First-principles data

Formula, Space group, Theory, Formation energy per atom [eV/atom]
cubic Fe4 Nb1 Ru1, F-43m, MACE-MPA-0 (machine-learned potential), -0.08